Calculated properties

(001) cubic sodium tetraselenoantimonate surface, 7.4 Å slab by DFT (PBE) (remark: doubtful: it includes the strain energy of another functional's geometry) -> γ_surf 0.14 J m⁻²
ordered MoS0.5SeTe0.5 (space group P3m1, #156), As_{Se} defect (site 1 of 2), substituted fraction x = 1/8 by MACE-MPA-0 (machine-learned potential) (remark: doubtful: it includes the strain energy of another functional's geometry) -> substitutional energy 1.50 eV